First-principles data

TaNbAl6 [Cmmm] by GGA-PBEsol -> E_f -0.38 eV per atom
C15 LaRh2 by PET-OMat-S (machine-learned potential) -> E_f -0.68 eV per atom